First-principles data

* BaHgOsO6 (C2, monoclinic): r2SCAN shifted to the HSE06 gap refractive index at 589 nm (at 21° from c) 2.33, refractive index at 589 nm (at 19° from a) 2.72, refractive index at 589 nm (along b) 2.74
* KBa2AcO4 (P2/m, monoclinic): r2SCAN shifted to the HSE06 gap refractive index at 589 nm (at 39° from a) 1.92, refractive index at 589 nm (along b) 1.93, refractive index at 589 nm (at 21° from c) 1.96
* CsKAsP2 (Fmmm, orthorhombic): r2SCAN+rVV10 shifted to the HSE06 gap refractive index at 589 nm (along a) 2.39, refractive index at 589 nm (along b) 2.09, refractive index at 589 nm (along c) 3.78
* Cs3Pb2Cl7 (I4/mmm, tetragonal): r2SCAN shifted to the HSE06 gap + spin-orbit coupling refractive index at 589 nm (across c) 2.14, refractive index at 589 nm (along c) 1.97
* Cu2MnTiS4 (I-42m, tetragonal): r2SCAN shifted to the HSE06 gap refractive index at 589 nm (across c) 3.64, refractive index at 589 nm (along c) 4.00
* KYZnBr6 (P-31c, trigonal): r2SCAN+rVV10 shifted to the HSE06 gap refractive index at 589 nm (across c) 1.87, refractive index at 589 nm (along c) 1.83
* K3Pr3ZrS8 (R-3m, rhombohedral): r2SCAN+rVV10 shifted to the HSE06 gap refractive index at 589 nm (across c) 2.45, refractive index at 589 nm (along c) 2.21
* Pb5MnSb2O11 (Cmcm): r2SCAN+U shifted to the HSE06 gap refractive index at 589 nm (along a) 2.36, refractive index at 589 nm (along b) 2.41, refractive index at 589 nm (along c) 2.40
* Li3Pm2DyTe6 (C2/m, monoclinic): r2SCAN+rVV10 shifted to the HSE06 gap refractive index at 589 nm (perpendicular to the ab plane) 3.06, refractive index at 589 nm (along b) 3.31, refractive index at 589 nm (along a) 3.31
* InTe (P63/mmc, hexagonal): r2SCAN+rVV10 shifted to the HSE06 gap refractive index at 589 nm (across c) 3.42, refractive index at 589 nm (along c) 3.51
* NaV6O11 (Cmc21, orthorhombic): r2SCAN+U shifted to the HSE06 gap refractive index at 589 nm (along a) 2.95, refractive index at 589 nm (along b) 2.74, refractive index at 589 nm (along c) 2.77
* Na2MgSiSe4 (I-4): r2SCAN+rVV10 shifted to the HSE06 gap refractive index at 589 nm (across c) 2.26, refractive index at 589 nm (along c) 2.20